crystal & symmetry & theory & result \\
\hline
ordered Hf$_{3}$In$_{0.5}$Al$_{0.5}$ & P4/mmm & r²SCAN & closest Hf–Al contact distance 3.05 Å; d$_{NN}$(Hf–Hf) 3.05 Å; closest Hf–In contact distance 3.09 Å \\
Gd$_{2}$Rh$_{2}$Pb & Cmmm & r²SCAN & closest Rh–Pb contact distance 2.77 Å; closest Gd–Rh contact distance 2.84 Å \\
Na$_{2}$MgMoO$_{4}$ & P2/m & r2SCAN+U & closest Mo–O contact distance 2.00 Å; closest Mg–O contact distance 2.10 Å; closest Na–O contact distance 2.33 Å \\
YCuAu & P$\bar{6}$m2 & r²SCAN & closest Cu–Au contact distance 2.55 Å; closest Y–Au contact distance 3.11 Å \\
Cs$_{3}$Cu$_{2}$SnBr$_{9}$ & P$\bar{3}$m1 & r2SCAN+rVV10 & closest Cu–Br contact distance 2.54 Å; closest Sn–Br contact distance 2.73 Å; closest Cs–Br contact distance 3.70 Å \\
AgIn8Ga2 & Immm & r²SCAN & closest Ag–In contact distance 2.96 Å; closest In–Ga contact distance 3.04 Å \\
Fr2PuTe3 & C2/m & r2SCAN+rVV10 & closest Pu–Te contact distance 3.10 Å; closest Fr–Te contact distance 3.66 Å \\
Ca$_{2}$AgGa$_{3}$ & Cm & r²SCAN & d$_{NN}$(Ga–Ga) 2.62 Å; closest Ag–Ga contact distance 2.63 Å; closest Ca–Ga contact distance 3.09 Å; closest Ca–Ag contact distance 3.11 Å \\